[r²SCAN] InBa₃As₃ (Pnma, no. 62), (001)-oriented surface: surface energy = 0.39 J/m2